| Compound | Case | Theory | Remark | Shift of the vacuum level from the unmodified surface, relative to the potential deep in the slab [eV] |
|---|---|---|---|---|
| (0001) surface of fluorinated α-Al2O3, 15.3 bridging fluorine atoms per nm², with a further 5.8 HF per nm² adsorbed | surface unit cell of 1.37 nm² | rev-vdW-DF2//r2SCAN+rVV10 | a rebuilt layer, which a real surface needn't reach | 0.19 |
| partially Cl-substituted Si(110):H (one H per top Si atom, 0.8 H nm⁻² exchanged for Cl) | surface unit cell of 1.25 nm² | rev-vdW-DF2//r2SCAN+rVV10 | r2SCAN+rVV10 missed its lab check on level shifts | 0.17 |
| hydroxylated monoclinic HfO2(001) surface bearing 7.6 bridging OH/nm², after 5.7 OH/nm² were substituted by Cl | surface unit cell of 1.05 nm² | rev-vdW-DF2//r2SCAN+rVV10 | - | 1.35 |
| β-Si3N4(10-10) with 6.8 HF/nm² adsorbed on the bare surface | surface unit cell of 1.32 nm² | rev-vdW-DF2//r2SCAN+rVV10 | a rebuilt layer, which a real surface needn't reach | -0.63 |
| hydroxylated β-Ga2O3(010), with 5.8 terminal OH and 5.8 bridging OH per nm², after replacing 0.7 OH per nm² by F | 1.37 nm² cell | rev-vdW-DF2//r2SCAN+rVV10 | - | 0.25 |
| SiO2(0001) (α-quartz, 9.7 geminal silanols per nm² as prepared) after adsorption of HCl to a coverage of 0.7 per nm² | surface unit cell of 1.44 nm² | r2SCAN+rVV10 | - | 0.14 |
| hydroxylated anatase TiO2(001), with 4.7 terminal OH per nm², after replacing 3.1 OH per nm² by Cl | 1.28 nm² cell | rev-vdW-DF2//r2SCAN+rVV10 | - | 0.63 |
| initially clean wurtzite ZnO(10-10) surface after adsorption of 8.9 HF molecules per nm² | surface unit cell of 1.34 nm² | r2SCAN+rVV10 | a rebuilt layer, which a real surface needn't reach | 0.61 |
| initially bare Ge(100), with buckled dimers (p(2×2)), after adsorbing 4.7 HBr per nm² | 1.28 nm² cell | rev-vdW-DF2//r2SCAN+rVV10 | a rebuilt layer, which a real surface needn't reach; r2SCAN+rVV10 missed its lab check on level shifts | 0.91 |
| Si0.5Ge0.5(100)-(2×1), with one H on each dimer atom, after replacing 6.5 H per nm² by F | surface unit cell of 1.23 nm² | r2SCAN+rVV10 | a rebuilt layer, which a real surface needn't reach; one random arrangement of the alloy; this method missed its lab check on level shifts | 1.09 |
| AlN(0001), with NH2 on three in four of the top Al atoms and NH3 on the rest, after replacing 6.0 NH2 per nm² by Br | 1.00 nm² cell | HSE06//r2SCAN+rVV10 | a rebuilt layer, which a real surface needn't reach; the polar slab has an unscreened field | 1.62 |
| fluorinated cubic bixbyite In2O3(111) (initial bridging F density 3.4 nm⁻²) at an adsorbed HF coverage of 1.1 nm⁻² | surface unit cell of 1.78 nm² | rev-vdW-DF2//r2SCAN+rVV10 | a rebuilt layer, which a real surface needn't reach | -0.05 |
| hydroxylated rutile SnO2(110), with 4.7 terminal OH and 4.7 bridging OH per nm², after replacing 0.8 OH per nm² by F | surface unit cell of 1.29 nm² | HSE06//r2SCAN+rVV10 | sensitive to the slab's thickness | 0.17 |
| a rearranged form of fluorinated monoclinic ZrO2(-111), with F, after adsorbing 4.5 HF per nm² | 1.33 nm² cell | r2SCAN+rVV10 | a rebuilt layer, which a real surface needn't reach | -0.27 |